r²SCAN gives Be4ZrTi (Immm) (+1% biaxial strain in the (001) plane) a maximum first-shell bond length around titanium of 3.097 Å and an εzz (z normal to the (001) plane) of -0.470 %.

r²SCAN predicts that C49 titanium disilicide (Cmcm) has a maximum first-shell bond length around titanium of 2.806 Å.

r²SCAN gives B19 TiPt (-1% (001) biaxial strain) a maximum first-shell bond length around titanium of 2.984 Å and an εzz (z normal to the (001) plane) of 0.762 %.

r²SCAN+D3(BJ) gives TiPtSSe3 (Pm) (-0.75% biaxial strain in the (100) plane) a maximum first-shell bond length around titanium of 2.652 Å and an εzz (z normal to the (100) plane) of 0.747 %.